Computed values

Calculations on NiSrCs<sub>2</sub>F<sub>6</sub> (Fm-3m) with r2SCAN+U yield a site-averaged Ni spin moment (incl. induced contributions) of 2 μ_B.

Calculations on Al<sub>3</sub>TiZr<sub>2</sub> (P6<sub>3</sub>/mmc) with r2SCAN meta-GGA yield a V<sub>zz</sub>(Zr) of 3.05 ×10²¹ V/m², a zirconium electric field gradient (EFG) asymmetry parameter of 0.00, a magnitude of e²qQ/h at the Zr site of 13.0 MHz, a highest Zr NQR frequency of 3.89 MHz, a V<sub>zz</sub>(Ti) of 3.45 ×10²¹ V/m² and a titanium electric field gradient (EFG) asymmetry parameter of 0.00.

Calculations on Nb<sub>2</sub>GeB (P6<sub>3</sub>/mmc) with r2SCAN meta-GGA yield a mean net atomic charge of Nb from Bader analysis of 1.23 e, a mean net atomic charge of Ge from Bader analysis of -0.86 e and a mean net atomic charge of B from Bader analysis of -1.59 e.

Calculations on Sc<sub>2</sub>Ge (Pnma) with r2SCAN meta-GGA yield an interband contribution to ε<sub>2</sub> at 3 eV of 13 and an interband contribution to ε<sub>2</sub> at 5 eV of 9.4.

With r2SCAN+rVV10, we obtain for C<sub>2</sub>H<sub>20</sub>GaNO<sub>14</sub>S<sub>2</sub> (P2<sub>1</sub>) a Ga 4p orbital occupancy per atom of 0.8, a Ga 4p-band center vs. VBM (occupied states) of -5.18 eV, a C 2p orbital occupancy per atom of 3.2, a C 2p-band center vs. VBM (occupied states) of -4.03 eV, an O 2p orbital occupancy per atom of 4.9 and an O 2p-band center vs. VBM (occupied states) of -3.36 eV.

With r2SCAN meta-GGA, we obtain for CuBaF<sub>6</sub> (R-3m) a reflectance (λ = 450 nm) of 16 %, a reflectance (λ = 550 nm) of 14 %, a reflectance (λ = 633 nm) of 13 % and a reflectance (λ = 650 nm) of 12 %.

Calculations on IrCaN (P4<sub>2</sub>/mmc) with r2SCAN meta-GGA yield a density of states at the Fermi level of 0.29 per eV per atom.

With r2SCAN+rVV10, we obtain for SnLa<sub>2</sub>SrN (P4/mmm) an average interband ε₂ between 800 and 2500 nm of 11.